Calculated properties

PBEsol run on cubic Ta [Im-3m], random substitution of tantalum by ruthenium, defect-to-lattice-site ratio 12.0:100 finished: N(E_F) = 0.94 states/(eV atom)